Calculated properties

Compound  Symmetry  System  Theory  N(E) within ~0.2 eV of EF [states/eV per atom]  Mean Fermi speed [10⁵ m/s]
hafnium mononitride  No. 194  lattice fixed to that of NbN  WC  0.307  5.459